{"formula": "vanadium oxide VO", "sg": "Pmmn", "xc": "r2SCAN meta-GGA", "density ρ [g/cm^3]": 5.72, "energy relative to competing phases [meV/atom]": 35, "cohesive energy (E_coh) [eV/atom]": 5.98, "measured": "VO (Fm-3m): density = 5.758 g/cm³, cohesive energy = 1195 kJ/mol, or 6.193 eV per atom (heats of formation)"}
{"formula": "LiAgBeGeS4", "sg": "I-4", "xc": "HSE06 hybrid DFT", "calculated smallest direct band-gap energy E_g,dir [eV]": 3.53, "calculated E_g^SOC [eV]": 3.30, "density ρ [g/cm^3]": 3.53, "energy relative to competing phases [meV/atom]": -3}